DFT results

InGaZnO₄ (amorphous), O atom (bonded to 2 Ga and 1 Zn; 3.03 Å from the defect) at an O vacancy (charge 0; the missing O was bonded to 1 In, 2 Ga and 1 Zn; nearest metals Ga at 1.5 Å, Ga at 1.7 Å, Zn at 2.2 Å, In at 2.4 Å and Ga at 3.5 Å) | HSE06 on r2SCAN geometries (remark: such values missed their lab check; a learned potential made the glass) | ¹⁷O quadrupolar coupling constant C_Q 6.16 MHz